{"formula": "a-SnO₂ with interstitial H", "case": "sample #4, 156 atoms", "xc": "HSE06", "remark": "a learned potential made the glass; the activation energy is too high, to judge by measurements on In-Ga-Zn oxides", "long-range migration enthalpy Em from the ground-state site, q = +1 [eV]": 1.18}